Computed values

Pt4SSe4Te3 (space group Cm), +3.6% biaxial strain in the (001) plane
functional: PBE+D3(BJ)
D(E) averaged from about 0.4 eV below to about 0.4 eV above EF: 0.323 states/eV per atom
energy relative to the unstrained structure: 21.42 meV atom⁻¹
average of the two in-plane principal stresses (tension taken as positive): 4.175 GPa